Simulation summary

r²SCAN+U predicts that orthorhombic nickel rhodium oxide (NiRhO4) (space group Cmmm) has a principal component of the electric field gradient at the nickel site of 0.52 ×10²¹ V/m², a Ni-site field-gradient asymmetry parameter of 0.04, an abs(C_Q) for Ni of 2.05 MHz, a highest ν_NQR(Ni) of 1.03 MHz, a principal component of the electric field gradient at the rhodium site of -6.42 ×10²¹ V/m² and a Rh-site field-gradient asymmetry parameter of 0.45. DFT-r2SCAN gives orthorhombic LaSi2P6 (space group Cmc21) a volume per atom of 21.0 Å3/atom. DFT-r2SCAN predicts that orthorhombic copper mercury aluminum telluride (CuHg2AlTe4) (space group Pmn21) has a r2SCAN E_g w/o SOC of 0.54 eV. DFT-r2SCAN predicts that tetragonal silver copper oxide (AgCu3O4) (space group P42/m) has a conduction-band density-of-states effective mass of 5.7 m₀, a CB effective density of states at 300 K of 3.4e+20 per cm³, a gap to the next-higher conduction band in the same spin channel of 0.00 eV, a valence-band hole effective mass of 3.3 m₀, a hole DOS effective mass of 5.3 m₀ and a 300 K effective density of valence-band states N_V of 3.1e+20 per cm³. DFT-HSE06 predicts that tetragonal Tl2LiSbS4 (space group I-4) has a theoretical band gap of 2.45 eV. DFT-r2SCAN predicts that tetragonal nickel rhodium zinc germanide (NiRhZnGe) (space group I-4m2) (remark: elastically unstable) has a 11 component of the elastic stiffness tensor in Voigt notation of 164 GPa, a 12 component of the elastic stiffness tensor in Voigt notation of 220 GPa, a 13 component of the elastic stiffness tensor in Voigt notation of 162 GPa, a 33 component of the elastic stiffness tensor in Voigt notation of 227 GPa, a 44 component of the elastic stiffness tensor in Voigt notation of 67.9 GPa and a 66 component of the elastic stiffness tensor in Voigt notation of 104 GPa. DFT-HSE06 gives BaEuZn2O2Se2 (space group P3m1) a theoretical E_g^dir of 1.06 eV. r²SCAN+rVV10 gives monoclinic RbCsSiTeS2 (space group C2/m) a 46 component of the elastic stiffness tensor in Voigt notation of 0.9 GPa. r²SCAN+rVV10 predicts that monoclinic barium silver oxide (Ba8AgO2) (space group C2/c) has a 11 component of the elastic stiffness tensor in Voigt notation of 17.4 GPa, a 12 component of the elastic stiffness tensor in Voigt notation of 9.6 GPa, a 13 component of the elastic stiffness tensor in Voigt notation of 6.1 GPa, a 22 component of the elastic stiffness tensor in Voigt notation of 16.0 GPa, a 23 component of the elastic stiffness tensor in Voigt notation of 6.4 GPa and a 33 component of the elastic stiffness tensor in Voigt notation of 14.3 GPa. r²SCAN shifted to the HSE06 gap gives rhombohedral strontium titanium niobium oxide (Sr4Ti3Nb2O15) (space group R-3m) a threshold energy for direct absorption of 1 per micrometer of 3.60 eV, a theoretical excess of the optical onset over the energy gap of 0.48 eV, a threshold energy for direct absorption of 10 per micrometer of 3.92 eV, an optical absorption coefficient for vertical transitions at a wavelength of 589 nm of 0.00 per μm and an ideal solar cell efficiency for a 0.5 μm thick absorber with direct absorption only of 0.9 %. r²SCAN shifted to the HSE06 gap predicts that tetragonal Cu2LiPSe4 (space group I-42m) has an ordinary refractive index at 589 nm of 3.30 and a refractive index for 589 nm light polarised parallel to the c-axis of 3.66. DFT-r2SCAN predicts that orthorhombic Ti3CAs (space group Cmcm) has an average Ti Bader charge of 1.31 e, an average C Bader charge of -2.14 e and an average As Bader charge of -1.78 e.